compound & space group & system & functional & lattice parameter along the a axis [Å] & lattice parameter c [Å] & average distance from the dopant site to its nearest neighbor [Å] & volume change per atom [%] \\
\hline
CGe₂Si & #156 & Al dopant on a Si site, site fraction 1/9 & PBEsol & 3.525 & 6.055 & 1.956 & -0.110 \\